Simulation summary

Task: estimate the GGA-PBE result for Mo1 N2 Ti1 (space group #194) (biaxial ε∥ = -2%, (0001) plane).
Answer: unit-cell parameter a 2.805 Å, cell parameter along the c axis 11.26 Å, density ρ 7.436 g/cm³, average distance from each atom to its closest neighbor 2.136 Å, shortest N nearest-neighbour distance 2.126 Å and d_max from N to its first coordination shell 2.166 Å